First-principles data

Fe3AlO6 (R3) was studied in PBE, where its mean atomic volume equals 9.8 Å³ per atom.
Within HSE06, ordered Si₀.₅Ge₀.₅ (Pmma) ([001] axis strained uniaxially by -1.6%) is found to have a calculated Eg^dir of 1.071 eV.